Simulation summary

Zn2Ge3O8 (C2/m), electrons as charge carriers / HSE06 + SOC / peak τ-scaled power factor σS²/τ at 300 K 2.3 ×10¹⁰ W/(m K² s) / peak τ-scaled power factor σS²/τ at 600 K 6.3 ×10¹⁰ W/(m K² s) / peak τ-scaled power factor σS²/τ at 900 K 11 ×10¹⁰ W/(m K² s)
NaCdIn2(PO4)3 (C2/c) / r2SCAN meta-GGA (remark: has imaginary modes; without LO-TO splitting) / top zone-centre optical mode 1157 cm-1
ScVO4 (P2/c), holes / HSE06 + SOC / peak τ-scaled power factor σS²/τ at 300 K 11 ×10¹⁰ W/(m K² s) / peak τ-scaled power factor σS²/τ at 600 K 26 ×10¹⁰ W/(m K² s) / peak τ-scaled power factor σS²/τ at 900 K 41 ×10¹⁰ W/(m K² s)
Ag3SbSe2S2 (C2) / r2SCAN + SOC (remark: The undoped crystal's own electrons and holes change the coefficient by 10 μV/K or more up to 10¹⁸ per cm³ at 600 K and up to 10¹⁹ at 900 K, and the second set's often at heavier doping and lower temperature too. Those values, of which some even have their sign reversed, hang on the gap, and on giving electrons and holes the same relaxation time. r2SCAN usually makes a gap too narrow. HSE06 gives these bands a gap of 1.07 eV) / Seebeck coefficient S of the undoped material in its most conductive direction at 300 K -158 μV K⁻¹ / Seebeck coefficient S of the undoped material in its most conductive direction at 600 K -179 μV K⁻¹ / Seebeck coefficient S of the undoped material in its most conductive direction at 900 K -160 μV K⁻¹ / intrinsic thermopower along the second most conductive direction at 300 K -546 μV K⁻¹ / intrinsic thermopower along the second most conductive direction at 600 K -251 μV K⁻¹ / intrinsic thermopower along the second most conductive direction at 900 K -167 μV K⁻¹